transition-state theory on rev-vdW-DF2//r2SCAN+rVV10 run on a-SiO2 (4.1 OH/nm²), reaction CCTBA → Co2(CO)5(C6H10)* + CO (CCTBA = dicobalt hexacarbonyl tert-butylacetylene), 1.45 nm² cell, gas at 10 Pa (remark: not checked against measurements; one patch of a glass that a learned potential made; the slab has a lower form) finished: Arrhenius activation energy of desorption of the gaseous product (250 °C) = 0.12 eV, log10 of the rate constant of desorption of the gaseous product in s⁻¹ (250 °C) = 12.8